Crystal & Symmetry & Case & Theory & Remark & Result \\
\hline
the aqueous cleavage of the Si-H bond of SiH(GeH3)2-H (a cluster model of SiGe) by water (helped by NH3) & - & 3 further explicit waters, etchant at 1 mol/L, associative path & ωB97M-V/C-PCM//B3LYP-D4 & this method missed its lab check; the change with temperature is unreliable; rough, as its top isn't a saddle & log10 of the Eyring rate per bond in s⁻¹ (80 °C, 1 mol/L of etchant) -4.9 \\
clean MgO(100) surface & - & etch step CCl4(g) → CCl3 (on 2 Mg) + Cl (on 2 Mg), where the CCl3 is held only through its Cl, with no bond from its C to the surface (CCl4 breaking its C-Cl bond), 1.41 nm² cell & rev-vdW-DF2//r²SCAN+rVV10 & not checked against measurements & adsorption energy before reaction (negative if bound) -0.44 eV \\
α-cristobalite SiO2(101) surface with 4.9 single silanol groups per nm² & - & band of the antisymmetric C-H stretch of CH3 bonded to N (the higher in wavenumber of 2 such; 5 modes per cell) at the reacting site after the step O-H* + HfCp(NMe2)3 → O-Hf(NMe2)3* + CpH, 1.6 nm² cell & PBEsol & such values missed their lab check in r2SCAN+rVV10; the product may have lower forms & harmonic wavenumber (intensity-weighted mean) 2999 cm-1 \\
freestanding ZrO2 membrane with (011) faces and 8 cation layers, derived from the polar oIII polymorph (Pca2_1) & - & polar axis c, 1×2 cell, with 1 × (O²⁻ added on the positive face and O²⁻ taken off on the negative face) per 76 Å² cell & LDA on r²SCAN+rVV10 geometries & not checked against measurements; the bare film is only metastable & energy change from the bare film (per pair of charges put on the faces, negative if favorable) -1.091 eV \\
non-crystalline In-Ga oxide of metal composition In:Ga = 1:5 & - & Ga atom (bonded to 4 O; to 5 O without the defect; 3.08 Å from the defect) at an O vacancy (charge +2; the missing O was bonded to 1 In and 2 Ga; nearest metals In at 2.3 Å, Ga at 2.5 Å, Ga at 2.9 Å, Ga at 3.1 Å and Ga at 3.3 Å) & LAK on r²SCAN geometries & such values missed their lab check; a learned potential made the glass; includes a lasting rearrangement of the glass & quadrupole coupling C_Q of ⁷¹Ga -23.3 MHz \\
HfO2/SiO2 on Si0.75Ge0.25(001) strained to Si & - & Si vacancy with added 2 H (charge -1; spin moment 1 μB; 2.5 Å into the Si0.75Ge0.25 from the Si0.75Ge0.25/SiO2 interface at the channel's upper face; nearest its centre are H at 0.9 Å, H at 0.9 Å and Si at 2.3 Å) in a stack & PBEsol on HSE06 geometries & atoms' shifts narrowly missed their lab check; one small model of the interface; the alloy is an ordered stand-in & initial-state Si 2p binding-energy shift caused by the defect (one atom 2.3 Å from the defect's centre, the lower in value of 2 sorts there) -0.54 eV; initial-state Si 2p binding-energy shift caused by the defect (one atom 2.3 Å from the defect's centre, the higher in value of 2 sorts there) -0.47 eV; initial-state Si 2p binding-energy shift caused by the defect (one atom 2.5 Å from the defect's centre) -0.51 eV; initial-state Si 2p binding-energy shift caused by the defect (one atom 2.7 Å from the defect's centre) -0.66 eV; initial-state Si 2p binding-energy shift caused by the defect (one atom 3.6 Å from the defect's centre) -0.13 eV; initial-state Si 2p binding-energy shift caused by the defect (mean over 2 atoms 3.7 Å from the defect's centre) -0.18 eV \\
CH4 adsorbed on bare rutile GeO2(110) & - & coverage 0.93 per nm², intact & ωB97M-V//r²SCAN+rVV10 & depends on the slab's thickness & adsorption energy (negative if bound) -0.33 eV \\
Mg4 cluster on Ti(0001) & - & lowest form found, unreacted with the surface & r²SCAN+rVV10 & this method missed its lab check; a larger cell may hold a lower, longer shape; the slab's magnetism may be an artefact & binding energy per atom against isolated adatoms (positive if bound) -0.08 eV; energy to detach one atom as an isolated adatom -0.11 eV; energy per atom relative to the bulk metal -0.24 eV; binding energy per atom against free atoms (positive if bound) 2.06 eV \\
cubic BAs & F-43m & Nb on B's site, with the pure elements as reservoirs & r²SCAN with HSE06 band edges & not checked against measurements & formation energy with Fermi level in mid gap 4.65 eV; most stable charge with Fermi level in mid gap 0.00 e \\
Mn4 cluster on Al(111) & - & lowest flat-lying form & r²SCAN+rVV10 & - & shortest Mn-Mn distance within the cluster 2.68 Å; shortest distance to a surface Al atom 2.62 Å; net Hirshfeld spin moment on the cluster 8.4 μB; adhesion energy against the free cluster frozen in this shape (positive if bound) 7.15 eV \\
substitutionally F-doped Zn2SnO4 (P4122) (6.25% of O sites, 3.1×10²¹ cm⁻³) & - & periodic array of neutral dopants, site beside 3 Zn and 1 Sn, at the undoped r2SCAN lattice, site symmetry 1, no spin-orbit coupling & LAK on r²SCAN geometries & the same calculation in HSE06 missed its lab check; another form is close in energy, and other methods may prefer it & computed change in the band gap (undoped host with as many electrons in jellium) -0.020 eV; rise of the absorption edge (undoped host with as many electrons in jellium) 1.897 eV; optical effective mass (undoped host with as many electrons in jellium) 0.571 m_e; unscreened plasma energy (undoped host with as many electrons in jellium) 2.73 eV \\
amorphous phase of CaMgSi2O6 & - & reaction Mg-O + HF → Mg-F + H-O of one molecule with one Mg-O bond, at one 2 Å bond picked for a low transition state, with the attacked Mg bonded to 5 O, and the leaving O to 1 Si, 2 Mg and 1 Ca at angles of 93°, 113° and 118° to the bond & PBE0-D3(BJ) on r²SCAN+rVV10 geometries & the same calculation in r2SCAN+rVV10 missed its lab check on reaction energies; a learned potential made the glass; other bonds change too; the search is unsure in glasses with a metal; the molecule splits at another bond first; the attacked bond doesn't fully break & reaction energy (from the free gas and the empty glass, negative if favourable) -1.36 eV \\